Computed values

- diamond-structure Ge (Fd-3m) in which Be replaces 0.781% of the atoms (N_Be = 3.4×10²⁰ cm⁻³), neutral dopants on a regular lattice, r2SCAN cell of the dopant-free crystal, SOC off, L valley used for the CBM: LAK on r²SCAN geometries (remark: not checked against measurements) CBM-referenced Gamma-valley energy of the dopant-free host 0.032 eV, change with doping in the energy of the zone-centre valley relative to the conduction band edge 0.007 eV, energy separation of the Δ valley at 0.81 ΓX from the conduction band edge in the undoped material 0.300 eV, doping-induced change in the Δ-valley energy (k = 0.81 ΓX) relative to the conduction band edge -0.002 eV
- GaAlAs2 (P-4m2) with C on 3.12% of the Al sites (3.4×10²⁰ cm⁻³), ordered alloy, periodic array of neutral dopants, at the undoped r2SCAN lattice, no spin-orbit coupling: r2SCAN meta-GGA (remark: not checked against measurements) CBM-referenced Gamma-valley energy of the dopant-free host 0.074 eV, change with doping in the energy of the zone-centre valley relative to the conduction band edge 0.107 eV, E_c(0.94 of Γ→M) − E_CBM in the undoped host 0.304 eV, doped-minus-undoped energy of the conduction valley at 0.94 of the way from Γ to M relative to the conduction band edge 0.030 eV